DFT results

At the HSE06 hybrid DFT level, the Mg_i defect in tellurium-I (remark: a further charge may be stable; a lower state may be missing; this method missed its lab check) shows a highest stable charge of 2 e and a lowest stable charge of 0.00 e.
At the r2SCAN+rVV10 level, antipolar orthorhombic (Pbca) HfO2 with Sr on 6.25% of the cation sites and compensating vacancies on 3.12% of the O sites, with the dopants filling adjacent cation planes in turn, normal to the polar phase's b axis (variable-cell relaxation to zero stress, Hf30Sr2O62 supercell) (remark: not checked against measurements) shows a calculated band gap (counting any defect levels) of 4.46 eV.
At the r2SCAN+rVV10 level, the reaction O-H* + Si(nBu)(OH)3 → O-Si(nBu)(OH)2* + H2O (Si(nBu)(OH)3 = butyltrihydroxysilane) on amorphous SiO2 with a methylated surface, used as a model of SiOCH, having 2.8 Si-CH3 and 1.4 OH per square nanometer (supercell area of 1.45 nm²) (remark: not checked against measurements; one patch of a glass that a learned potential made; the slab may have a lower form) shows a reaction energy (from the separated reactants to the adsorbed products) of -0.75 eV, a reaction energy (from the separated reactants to the separated products) of -0.48 eV, a reaction energy (from the separated reactants to the separated products, with the surface annealed) of -0.63 eV and a desorption energy of the gaseous product of 0.28 eV.
According to harmonic transition-state theory on r2SCAN+rVV10//rev-vdW-DF2, the dissociation of adsorbed HCN into adsorbed CN and H on the Al/Sc-terminated Al3Sc(111) surface (remark: the same calculation in rev-vdW-DF2 missed its lab check on barriers) has a log10 of the forward rate constant in s⁻¹ (200 °C) of 1.6, a log10 of the forward rate constant in s⁻¹ (300 °C) of 3.7, a log10 of the forward rate constant in s⁻¹ (400 °C) of 5.1 and a log10 of the reaction probability per collision from the gas (300 °C) of 0.0.
At the r2SCAN+rVV10 level, wurtzite Al0.67Sc0.33N with substitutional Zn (2.08% of cations) and substitutional O (2.08% of anions) (no applied stress, one SQS realization with cell contents Al31Sc16ZnN47O) shows a mean Bader charge of Al of 2.49 e, a mean Bader charge of Sc of 1.89 e, a mean Bader charge of Zn of 1.06 e, a mean Bader charge of N of -2.28 e and a mean Bader charge of O of -1.51 e.
According to r2SCAN ΔSCF on r2SCAN+rVV10 geometries, a surface Al atom (bonded to 6 Ni and 3 Al, and to F of the adsorbate; 0.2 Å above the adsorbate-free surface's top heavy atom) beside reacted ClF3 (split into Cl (on Al and Ni) and 3 × F (on Al)) on pristine NiAl(110) (θ = 1.08 nm⁻²) (remark: its lab check passed, but had no case like this; its calibration, in a metal, may not carry over; other products may be lower) has a core-level Al 2p3/2 binding energy (from the Fermi level, calibrated to one measured line) of 72.62 eV.
According to LAK on r2SCAN geometries, an In atom (bonded to 6 O at 2.10 to 2.30 Å) in amorphous 3:1:2 indium-gallium-zinc oxide (quenched structure 7, no defects) (remark: such values missed their lab check, which had only other elements; a learned potential made the glass) has a quadrupole coupling C_Q of ¹¹⁵In of 158 MHz.
According to PBE0-D3(BJ)//ωB97X-D3(BJ), the gas-phase dissociative ionization e⁻ + Zr(NEtMe)2 → Zr(NEtMe)⁺ (rearranged) + NEtMe + 2 e⁻ (remark: not checked against measurements; a ground state's spin is unsure) has a thermochemical threshold energy at 0 K of 9.27 eV.
According to transition-state theory on r2SCAN-D4//PBE0-D3(BJ), the gas-phase reaction TiCl3(NHiPr) → TiCl3(NH2) + propene (remark: not checked against measurements) has a log10 of the high-pressure rate constant in s⁻¹ (200 °C) of -14.2, a log10 of the high-pressure rate constant in s⁻¹ (300 °C) of -9.2 and a log10 of the high-pressure rate constant in s⁻¹ (400 °C) of -5.6.
At the r2SCAN meta-GGA level, H interstitial in amorphous In2O3 (+1 charge state, OH with O bonded to In×3 (2.14/2.17/2.20 Å), d(H···O) = 1.42 Å to the next O) (remark: a learned potential made the glass; this method's wavenumbers just missed their lab check) shows a harmonic O-H stretch wavenumber of 2183 cm-1, a O-H bond length of 1.044 Å and a Bader charge of H of 0.62 e.
At the optB88-vdW//rev-vdW-DF2 level, the reaction CH3N(CH)CH2CN(CH3)CH3* + O* → CH3N(C)CH2CN(CH3)CH3* + OH* on Ni(111) (remark: not checked against measurements) shows a reaction energy (each species adsorbed separately) of -0.27 eV.
According to r2SCAN-D4//ωB97X-D3(BJ), a ligand-transfer intermediate in the gas-phase reaction HfF4 + TiCl4 → HfClF3 + TiCl3F (in the singlet state, with the new bonds and those yet to be cleaved) (remark: not checked against measurements) has an enthalpy at 298 K relative to the separated reactants of -43.6 kJ/mol.
At the HSE06 (relaxed in HSE06) level, interstitial hydrogen in amorphous indium zinc oxide (In:Zn = 5:1) (174-atom model no. 6) (remark: a learned potential made the glass; not checked against measurements; the RPA puts such levels lower in energy) shows a transition level below conduction band (+1/-1, between each charge's most stable site, counting only the hydride at -1) of -1.27 eV and a transition level below conduction band (+1/-1, between each charge's most stable site) of -1.15 eV.
According to HSE06 ΔSCF on r2SCAN+rVV10 geometries, an O atom (in C5H13AlO; bonded to C and Al, and to Si of the surface) of reacted AlMe2(OiPr) (turned into C5H13AlFO (with F from the slab, on Si)) on Si(100)-(2×1):F with F–Si–Si–F dimers (θ = 0.85 nm⁻²) (remark: not checked against measurements; other products may be lower) has a core-level O 1s binding-energy shift (relative to O bonded to C and Al in gaseous AlMe2(OiPr)) of 1.93 eV.
According to r2SCAN+rVV10//rev-vdW-DF2, Al(N(CH3)2)2(EtCp) adsorbed on Al/Co-terminated CoAl(110) (remark: the same calculation in rev-vdW-DF2 missed its lab check on binding energies; the slab's lower magnetic state isn't used) has a harmonic free energy of adsorption at 10 Pa (200 °C) of -2.22 eV, a harmonic free energy of adsorption at 10 Pa (300 °C) of -1.86 eV and a harmonic free energy of adsorption at 10 Pa (400 °C) of -1.50 eV.
At the r2SCAN+rVV10 level, a C atom (bonded to 3 H and In; C-In 2.16 Å) of intact adsorbed InMe3 on clean m-HfO2(-111) (θ = 0.76 nm⁻²) shows a bond length C-H of 1.09 Å and a height above the adsorbate-free surface's top heavy atom of 3.3 Å.
At the r2SCAN+SOC level, SrPtGe (P213) (r2SCAN structure) shows a ballistic conductance per area (across the (001) plane) of 0.163 ×10¹⁵ S/m², a ballistic conductance per area (across the (110) plane) of 0.178 ×10¹⁵ S/m² and a ballistic conductance per area (across the (111) plane) of 0.185 ×10¹⁵ S/m².
At the rev-vdW-DF2 on r2SCAN+rVV10 geometries level, one Na atom on substrate-free graphene with a V_6 hole (one C6 ring removed) and one F attached to each of its 6 rim atoms (remark: not checked against measurements; leaving the opening costs more) shows a barrier to pass through the sheet from where it lands of 0.30 eV.
At the a collision-limit estimate on r2SCAN-D4//PBE0-D3(BJ) level, the gas-phase reaction WOCl4(PMe3) → WOCl4 + PMe3 (remark: not checked against measurements) shows a log10 of an upper bound on the high-pressure rate constant in s⁻¹ (200 °C) of 7.6, a log10 of an upper bound on the high-pressure rate constant in s⁻¹ (300 °C) of 9.5 and a log10 of an upper bound on the high-pressure rate constant in s⁻¹ (400 °C) of 10.8.
At the rev-vdW-DF2 level, the elementary step CH2N* + * → HCN* + H* on θ-CuAl2(001) with Al termination (remark: the surface itself rearranges) shows a C-H distance in the transition state (breaking bond) of 1.96 Å, a magnitude of the transition state's imaginary frequency (rigid slab) of 458 cm-1, a net Bader charge on the adsorbate in the transition state of -2.41 e and a zero-point correction to the forward barrier of -0.17 eV.
According to r2SCAN with HSE06 band edges, the Cl_i defect in cubic dysprosium oxide (remark: a lower state may be missing; the guest may have taken a host atom's site; a charge may not be stable; such peaks were too low in GaN) has an emission peak if radiative (electron capture at charge 0) of 2.53 eV.
According to B2GP-PLYP-D3(BJ)//ωB97X-D3(BJ), electron attachment to an isolated SeH(SiH3) molecule with dissociation into neutral SeH and the SiH3⁻ anion (remark: not checked against measurements) has a thermochemical threshold energy at 0 K of 1.94 eV.
At the HSE06-D3(BJ)//r2SCAN+rVV10 level, the reaction Mo(MeCp)(CO)2(NO) → Mo(MeCp)(CO)(NO)* + CO (Mo(MeCp)(CO)2(NO) = dicarbonyl(methylcyclopentadienyl)(nitrosyl)molybdenum) at a full inhibitor layer of acetic acid (bound by AcOH + NH2* → C2H3O2* + NH3; 4.3 per nm²) on a-Si3N4 surface bearing 4.3 NH2 groups and 4.3 NH groups per nm² (supercell area of 1.16 nm²) (remark: not checked against measurements; an unconfirmed saddle; its edge-sharing tetrahedra may be unusually reactive; one patch of a glass that a learned potential made; the slab has a lower form) shows a transition-state energy (relative to the separated reactants) of 1.94 eV, an activation barrier (from the adsorbed state) of 2.81 eV and a shift of the transition-state energy by the inhibitor (inhibited less uninhibited surface, each at its best site) of 1.66 eV.
At the PBE0-D3(BJ)//ωB97X-D3(BJ) level, the gas-phase dissociative electron attachment e⁻ + GaCpMe2 → GaMe2⁻ + Cp (remark: not checked against measurements) shows a thermochemical threshold energy at 0 K of 2.01 eV.
At the DFT-LDA level, Mg-doped monoclinic HfO2 (P21/c) with Mg on 3.12% of cation sites and charge-compensating vacancies on 1.56% of O sites (on a (001) polar-phase template at +3% epitaxial strain, in its own energetically favored orientation, one Hf31MgO63 quasirandom configuration) (remark: not checked against measurements) shows a shortest edge of the pseudocubic cell of 5.032 Å, a middle edge of the pseudocubic cell of 5.124 Å and a longest edge of the pseudocubic cell of 5.329 Å.
At the optB88-vdW//rev-vdW-DF2 level, splitting of chemisorbed CH3NC into adsorbed CH2NC and a hydrogen adatom on Si-terminated Mo5Si3(110) (remark: the same calculation in rev-vdW-DF2 missed its lab check) shows an activation barrier from the adsorbed reactant of 0.87 eV.
According to RPBE on r2SCAN geometries, substitutional Li on the W site in amorphous W2N (sample mean, one value per site) (remark: not checked against measurements; a learned potential made the glass) has a substitution energy (against bulk Li and bulk W) of 0.43 eV.
According to HSE06-D3(BJ)//r2SCAN+rVV10, a neutral Ge atom on Si's site in hydrogen-covered (11-20) surface of 4H-SiC (simulation cell of area 1.07 nm²) (remark: its k-points omit Γ, so the gap may be too wide) has a calculated gap of the thin slab with its surface states (with Ge in the top atomic layer) of 4.13 eV, a highest occupied level of the slab (with Ge in the top atomic layer, relative to vacuum) of -5.79 eV, a lowest unoccupied level of the slab (with Ge in the top atomic layer, relative to vacuum) of -1.65 eV, a calculated gap of the thin slab with its surface states (with Ge in the second atomic layer) of 4.14 eV, a highest occupied level of the slab (with Ge in the second atomic layer, relative to vacuum) of -5.82 eV and a lowest unoccupied level of the slab (with Ge in the second atomic layer, relative to vacuum) of -1.68 eV.
At the r2SCAN-D4//ωB97M-V level, the gas-phase reaction MoO2I2 + H2 → MoO2HI + HI (remark: not checked against measurements) shows an activation enthalpy at 298 K (one step, from separated reactants) of 143.7 kJ/mol.
At the r2SCAN+rVV10 level, one Ar atom in hydrogenated amorphous silicon nitride (SiN:H) with 20% H (modelled as Si44N62H26) (at one cell's lowest site, centred 2.05 Å from the nearest atom of the undisturbed glass, closest contact Ar to H 2.28 Å, at rest) (remark: the glass is a bond-switching model) shows a Bader charge of Ar of -0.03 e, a largest displacement of an atom of the glass of 0.53 Å and a strain energy of the glass of 0.15 eV.
According to rev-vdW-DF2//r2SCAN+rVV10, (cyclopentadienyl)tris(dimethylamido)hafnium adsorbed on a full inhibitor layer of CF3COOH (bound by CF3COOH → C2OF3* + O* + ½ H2; 3.4 per nm²) on pristine W(110) (supercell area of 1.48 nm²) (remark: not checked against measurements; the adsorbed precursor is ionized, so this holds only at about one per cell) has a molecular adsorption energy (negative if bound) of -1.15 eV.
According to HSE06 on r2SCAN geometries, an O atom (bonded to 2 Ga and 2 Zn at 1.90 to 2.26 Å) in non-crystalline InGaZnO4 formed by cooling at 270 kelvin per picosecond (quenched structure 3, no defects) (remark: such values missed their lab check; a learned potential made the glass) has a quadrupole coupling C_Q of ¹⁷O of 4.50 MHz.